{"compound": "CSi4", "space_group": "#12", "system": "(0 1 0) face, 7.0 Å film", "method": "DFT (PBEsol)", "surface formation energy [J/m²]": 1.1}
{"compound": "HfTiO4", "space_group": "I41/amd", "system": "(110) surface, 7.1 Å film", "method": "PET-OMAD-S (machine-learned potential)", "surface formation energy [J/m²]": 1.0}
{"compound": "Sb2STe2", "space_group": "#12", "system": "(0 1 0) face, 4.1 Å film", "method": "DFT (PBE)", "surface formation energy [J/m²]": 0.1}
{"compound": "NiAs-type PdSb", "system": "(11-20) face, 4.1 Å film", "method": "PET-OMAD-S (machine-learned potential)", "surface formation energy [J/m²]": 0.7}
{"compound": "θ-Al2O3", "system": "(1 0 0) face, 17.4 Å film", "method": "PW91", "surface formation energy [J/m²]": 0.8, "experimental value": "Al2O3 (phase not stated): mean surface energy 0.905 J/m² (face)"}
{"compound": "BiNbLi2O6", "space_group": "#148", "system": "(11-20) face, 7.8 Å film", "method": "DFT (PBEsol)", "surface formation energy [J/m²]": 1.1}
{"compound": "Ca2Si2As3Br3", "space_group": "#8", "system": "(0 1 0) face, 8.2 Å film", "method": "DFT-LDA", "remark": "doubtful: it includes the strain energy of another functional's geometry", "surface formation energy [J/m²]": 0.3}
{"compound": "vacancy-ordered double perovskite SnCs2I6", "system": "(1 1 1) face, 6.7 Å film", "method": "PBE+D3", "remark": "doubtful: it includes the strain energy of another functional's geometry", "surface formation energy [J/m²]": 0.2}